Simulation summary

1. monoclinic Sc2TiSiO7 (Cm): RPBE (remark: doubtful: it includes the strain energy of another functional's geometry) energy of mixing from Sc2Si2O7 and Sc2Ti2O7 in the C2/m structure 6.123 meV/atom